Calculated properties

ωB97M-V/SMD//B3LYP-D4 with no outer waters predicts that [Cu(C9H6NO)(H2O)4]⁺(aq) (octahedral, doublet, ligand bound by 1 phenolic O and 1 ring N; ligand, in any protonation state: 8-hydroxyquinolinate) has a Wiberg bond order from Cu to the ligand's phenolic O of 0.27, a Wiberg bond order from Cu to the ligand's ring N of 0.24, a lowest Wiberg bond order from Cu to water of 0.06 and a highest Wiberg bond order from Cu to water of 0.15.
PBEsol on r²SCAN geometries gives interstitial La in amorphous W39Si23N38 (inserted into the largest voids, then relaxed, average over sites) (remark: the same calculation in r2SCAN missed its lab check; a learned potential made the glass; the glass settled further at some sites; some hops end in hardly any well; single hops understate the barrier to diffusion) a barrier of the easiest single hop of 3.65 eV.
RPBE gives an O vacancy near the interface of GeO2 on Ge(001) (2.1 Å into the amorphous GeO2 from interface 1, total charge 0, reaction: Ge-Ge + HF → Ge-F + H-Ge) (remark: one path at one site in one model; not checked against measurements) an energy of the transition state relative to the neutral site alone and HF in the gas of 2.25 eV and an energy of the final state relative to the neutral site alone and HF in the gas of 0.76 eV.
r²SCAN+rVV10 predicts that initially bare α-Al2O3(1-102) with 4.1 × 10¹⁴ O atoms/cm² each replaced by 2 F (1.22 nm² surface cell) (remark: a rebuilt layer, which a real surface needn't reach) has a highest occupied level of the slab's upper half (relative to vacuum) of -8.32 eV and a lowest unoccupied level of the slab's upper half (relative to vacuum) of -2.83 eV.
HSE06 on r²SCAN geometries predicts that a Zn atom (bonded to 4 O; 3.62 Å from the defect) at an O vacancy (charge +2; the missing O was bonded to 4 Zn; nearest metals Zn at 1.9 Å, Zn at 2.1 Å, Zn at 2.4 Å, Zn at 3.0 Å and Zn at 3.3 Å) in Ga-Zn-O in the amorphous phase (Ga:Zn at. ratio 1:2) (remark: such values missed their lab check; a learned potential made the glass) has a quadrupole coupling C_Q of ⁶⁷Zn of 16.7 MHz.
GGA-PBEsol gives Hf0.5Zr0.5O2 (polar orthorhombic Pca2₁) doped with Ba on 6.25% of the cation sublattice and charge-balanced by vacancies on 3.12% of O sites ((111)-oriented film, ε = 0% (biaxial), one Hf15Zr15Ba2O62 special quasirandom structure, monodomain, x1 along the long cell axis, x3 along P referenced to fluorite) (remark: not checked against measurements) a piezoelectric constant d33,f of a clamped film (along its normal) of -4.71 pm/V.
harmonic transition-state theory on RPBE//rev-vdW-DF2 predicts that the decomposition of SiH3Cl* to SiH2Cl* + H* over silicon-terminated CoSi2(111) with preadsorbed chlorine (9.9 atoms/nm²) (surface cell area 1.12 nm²) (remark: the surface itself rearranges; the layer has a lower arrangement that the search missed; the layer rearranges into a higher form than its reference, and a lower one may exist; may include a further rebuilding of the surface; DFT didn't follow the whole path; the reactant is unbound in this method, so this means little) has a log10 of the forward rate constant in s⁻¹ (200 °C) of -11.3, a log10 of the forward rate constant in s⁻¹ (300 °C) of -7.4 and a log10 of the forward rate constant in s⁻¹ (400 °C) of -4.6.
ωB97M-V//ωB97X-D3(BJ) gives the exit-channel complex of the gas-phase W(CH3)3Cl3 + Al(CH3)3 → W(CH3)4Cl2 + Al(CH3)2Cl ligand exchange (total electron spin 0) (remark: not checked against measurements) an enthalpy at 298 K relative to the separated reactants of -144.3 kJ/mol.
HSE06 hybrid DFT gives the Al-W pair (Al_Hf–W_Hf) in ordered Hf0.5Zr0.5O2 (space group Pc, No. 7) (ordered phase of the alloy, minimum-energy defect configuration at each q) (remark: not checked against measurements) a transition level above valence band (+1/0) of 3.36 eV, a pressure coefficient of the transition level's height above the valence band (+1/0) of 2 meV/GPa and a pressure coefficient of the transition level's depth below the conduction band (+1/0) of 9 meV/GPa.
HISS gives a Si dangling bond (backed by three O) near the interface of SiO2 on Si(001) (model 3) (3.6 Å into the amorphous SiO2 from interface 2, total charge 0, reaction: Si-H + NH3 → Si-NH2 + H2) (remark: one path at one site in one model; an end point may not be fully relaxed; the products have a lower arrangement; not checked against measurements) an energy of the final state relative to the neutral passivated site alone and NH3 in the gas of -0.10 eV.
RPBE//r²SCAN+rVV10 gives the reaction 1/2 S2(g) → S(surface) on Si(100)-p(2×2) + 6.8 S/nm², adsorbed on the bare buckled-dimer surface (1.18 nm² surface cell) (remark: r2SCAN+rVV10 missed its lab check on metals; a rebuilt layer, which a real surface needn't reach) a mean reaction energy (from zero up to this coverage) of -2.00 eV and a mean reaction energy (from 3.4 per nm² up to this coverage) of -2.03 eV.
HSE06-D3(BJ) on r²SCAN+rVV10 geometries gives a 4-layer stack of WSi2N4 in AbBcBbA BcCaCcB CaAbAaC BcCaCcB stacking (bottom-up stacking notation, uppercase anions) (remark: not checked against measurements) an electrostatic potential step (vacuum above minus below) of 129.9 mV and an out-of-plane 2D polarization (positive upward) of 1.15 pC/m.
HSE06 hybrid DFT gives the Nb-Y pair (Nb_Hf–Y_Hf) in baddeleyite-type HfO2 (charge +1, spin 1/2, about C1 symmetry, nucleus: O with 1 Nb at 1.88 Å, 1 Hf at 2.20 Å and 1 Y at 2.23 Å, 2.88 Å from the atom with the most spin) an isotropic ¹⁷O hyperfine coupling a of -3.73 MHz, an axial ¹⁷O hyperfine coupling b (A∥ = a + 2b) of -3.29 MHz, a quadrupole coupling eQVzz/h of ¹⁷O of -0.82 MHz, a field-gradient asymmetry η of 0.73, a net spin on the atom (in its Voronoi cell) of 0.017 electrons and a net s spin on the atom (in its PAW sphere) of 0.001 electrons.
r²SCAN-D4//rev-vdW-DF2 gives solid Ga(C9H16NO2)3 (C9H16NO2 has SMILES CCOCCN=C(C)C=C(C)[O-]) (molecular crystal, space group P21/c, Z = 4 in the primitive cell) (remark: the same calculation in rev-vdW-DF2 missed its lab check on differences between like compounds) a static sublimation energy (no vibrations) of 153.5 kJ/mol, a sublimation enthalpy at 298 K (estimated as the static energy minus 2RT) of 148.6 kJ/mol and a D4 dispersion part of the static sublimation energy of 105.4 kJ/mol.
r2SCAN meta-GGA predicts that an O atom (bonded to 4 In; 3.10 Å from the defect) at an O vacancy (charge +2; the missing O was bonded to 3 In; nearest metals In at 2.2 Å, In at 2.3 Å, In at 2.4 Å, Ga at 3.6 Å and Ga at 3.8 Å) in amorphous In-Ga oxide (In:Ga = 3:1) (remark: such values missed their lab check; a learned potential made the glass; includes a lasting rearrangement of the glass) has a quadrupole coupling C_Q of ¹⁷O of -0.94 MHz and a field-gradient asymmetry η of 0.11.
binary-encounter-Bethe (BEB) theory on G0W0 levels//ωB97X-D3(BJ) predicts that gaseous Ir(C5Me5)(CO) (name: carbonyl(pentamethylcyclopentadienyl)iridium) (remark: not checked against measurements; a ground state's spin is unsure) has a total electron-impact ionization cross section at 8 eV of 0.528 Å², a total electron-impact ionization cross section at 10 eV of 2.04 Å², a total electron-impact ionization cross section at 12 eV of 3.92 Å², a total electron-impact ionization cross section at 15 eV of 7.55 Å², a total electron-impact ionization cross section at 20 eV of 15.6 Å² and a total electron-impact ionization cross section at 30 eV of 27.0 Å².
r2SCAN meta-GGA gives diffusion of interstitial F in Ti2AlN (space group P6_3/mmc, No. 194) (rate-limiting saddle for three-dimensional diffusion, F bonded to 1 Al and 3 Ti, with host N atoms pushed off their ideal sites) a shortest F-Al distance of 1.76 Å, a shortest F-Ti distance of 2.01 Å, a distance of F from the nearest ideal Al site (an occupied one) of 1.33 Å and a distance of F from the nearest vacated N site of 2.6 Å.
HSE06 on r²SCAN geometries predicts that a Zn atom (bonded to 4 O; 3.76 Å from the defect) at an O vacancy holding one H (charge -1; as H on metal; the missing O was bonded to 3 In; nearest metals In at 2.1 Å, In at 2.6 Å, In at 2.6 Å, Ga at 2.6 Å and Ga at 3.1 Å) in amorphous In-Ga-Zn oxide (In:Ga:Zn = 2:1:3) (remark: such values missed their lab check; a learned potential made the glass; the structure isn't a minimum in HSE06; it may ionize in a larger cell; metals trap two of the electrons, and in HSE06 such forms are almost never as stable as charge +1) has a quadrupole coupling C_Q of ⁶⁷Zn of 15.2 MHz.
transition-state theory on ωB97M-V//r²SCAN+rVV10 predicts that the reaction AsH3(g) + Cl* → AsH2* + HCl(g) (exchange with a surface group; the molecule's H atom bonds to the surface group's Cl atom, and the rest of the molecule stays on the surface) at a surface In atom on InP (110) surface, otherwise clean (H* on an P next to the site, 1.47 nm² cell) (remark: not checked against measurements; the barrier may be largely the molecule's release from another site; the products lie above the transition state; the saddle may be that of another motion) has a log10 of the rate of crossing the barrier in s⁻¹ (from the gas at 1 Torr, per free site, 400 °C) of -0.6, a log10 of the rate of crossing the barrier in s⁻¹ (from the gas at 1 Torr, per free site, 550 °C) of 0.1, a log10 of the rate of crossing the barrier in s⁻¹ (from the gas at 1 Torr, per free site, 700 °C) of 0.6, a log10 of the rate constant of crossing the barrier in s⁻¹ (from the adsorbed state, 400 °C) of 3.6, a log10 of the rate constant of crossing the barrier in s⁻¹ (from the adsorbed state, 550 °C) of 5.3 and a log10 of the rate constant of crossing the barrier in s⁻¹ (from the adsorbed state, 700 °C) of 6.5.
r²SCAN+rVV10 on r²SCAN geometries gives interstitial Mg in amorphous Na2Si2O5 (Fermi level at the middle of the band gap) (remark: not checked against measurements; a learned potential made the glass) a most stable charge state of 2 e.
r²SCAN+rVV10 gives monoclinic (P21/c) HfO2 with Y on 12.5% of the cation sites and compensating vacancies on 3.12% of the O sites, with the dopants filling adjacent cation planes in turn, normal to the polar phase's b axis (stress-free, Hf28Y4O62 cell) a mean static permittivity (at fixed strain) of 17.2, a lowest principal static permittivity (at fixed strain) of 14.9, a middle principal static permittivity (at fixed strain) of 18.0 and a highest principal static permittivity (at fixed strain) of 18.6.
RPBE ΔSCF on r²SCAN+rVV10 geometries predicts that a C atom (bonded to 2 H and 2 C) of intact adsorbed EtCOOH on bare Co(0001) (coverage 1.19 per nm²) (remark: its lab check passed, but had no case like this; the hole is probably overscreened in this small cell; a charge-transfer final state, so the main line may lie higher) has a core-level C 1s binding energy (from the Fermi level, calibrated to one measured line) of 286.07 eV.
optB88-vdW//rev-vdW-DF2 predicts that the elementary step Ir(hfac)(CO)2* → Ir(CF3C(O)CC(CF3)O)(CO)2* + H* on Si-precovered Ir(211) (2.2 Si/nm²) (1.82 nm² cell, hfac: hexafluoroacetylacetonate) (remark: the same calculation in rev-vdW-DF2 missed its lab check on clean surfaces' barriers) has an activation barrier from the adsorbed reactant of 0.90 eV and an energy of the transition state relative to the gas-phase reactant of -2.51 eV.
r²SCAN+rVV10 predicts that the band of the umbrella of CH3 bonded to N (mixed with the antisymmetric deformation of CH3 bonded to Si; 2 modes per cell) at the reacting site after the step SiMe3(NMe2) → SiMe3* + NMe2* on bare InAs(110) surface (cell area 1.6 nm²) (remark: the product may have lower forms) has a harmonic wavenumber of the band's lowest mode of 1416 cm-1, a harmonic wavenumber of the band's highest mode of 1441 cm-1, a harmonic wavenumber (as seen by a field normal to the surface) of 1436 cm-1 and a harmonic wavenumber (as seen by a field parallel to the surface) of 1424 cm-1.
PBE0-D3(BJ)//ωB97X-D3(BJ) predicts that the gas-phase dissociative ionization e⁻ + Zn(SMe)2 → Zn(SMe) + SMe⁺ (rearranged) + 2 e⁻ (remark: not checked against measurements) has a thermochemical threshold energy at 0 K of 11.21 eV.
PBE0-D3(BJ)//ωB97X-D3(BJ) gives gaseous SF4Br (name: bromotetrafluorosulfur) (remark: not checked against measurements; a species has a lower, rearranged form; the neutral has a lower form; this method's vertical and adiabatic electronic energies are in an impossible order, so at least one is poor) an adiabatic electron affinity of 4.69 eV.
HSE06 hybrid DFT gives an In atom occupying a Bi lattice site in BiSbTe3 (space group P2/m, No. 10) (ordered phase of the alloy) (remark: this charge state isn't settled) a distance from the In atom to its nearest neighbour, Te (charge -2) of 3.12 Å and a displacement of the In atom from the lattice site (charge -2) of 0.04 Å.
r²SCAN molecular dynamics gives the recoil ejection of H2O from the surface of initially bare α-quartz SiO2(0001), closed by siloxane bridges, then modified (added HF: 7.0 per nm²) (kick along the outward normal to the group H2O as a whole, which has no covalent bonds to the surface and whose O lies 0.60 Å below the highest atom, 1.44 nm² cell at 0 K, one trajectory after a recoil of 0.8502 eV) (remark: may be off, as the trajectory didn't conserve energy well) a largest displacement in the slab (as the H2O comes clear) of 0.36 Å.
r2SCAN meta-GGA gives a near-interfacial germanium vacancy in a SiO2/Si0.75Ge0.25 heterostructure ((110) orientation, Si0.75Ge0.25 strained to match Si) (4.6 Å into the Si0.75Ge0.25 from interface 2, at a site bonded to 4 Si, Fermi level at the VBM of Si0.75Ge0.25, against Ge) (remark: one site in one model; a nearby site is lower; a lower state of another sort isn't counted; not checked against measurements) a formation energy (charge 0) of 3.58 eV.
HISS gives the vacancy-F pair (V_In–F_i) in bixbyite In2O3 (space group Ia-3, No. 206) (at the In site with 6 O neighbors (average distance 2.19 Å), spin moment 1 μB in the -1 charge state and 0 μB in the -2 charge state) (remark: one charge is never the lowest (negative U); the same atoms are lower as another defect; a lower electronic state was found; it has rearranged away from the named sites; such values missed their lab check) a relaxation energy (charge -2, from the geometry of charge -1) of 3.30 eV.
r²SCAN+rVV10 gives ZrO2 in the tetragonal P42/nmc phase with 6.25% strontium and 12.5% tantalum substitution on the cation sublattice (fully relaxed, single Zr26Ta4Sr2O64 SQS) (remark: the tetragonal cell is distorted, and is tetragonal only on average) an effective coordination number of O of 3.0 and a mean bond length of O of 2.115 Å.
r²SCAN-D4//ωB97X-D3(BJ) gives the gas-phase dissociative ionization e⁻ + AlCl2(iPr-amd) → AlCl(iPr-amd)⁺ + Cl + 2 e⁻ (iPr-amd: N,N'-diisopropylacetamidinato) (remark: not checked against measurements) a thermochemical threshold energy at 0 K of 10.79 eV.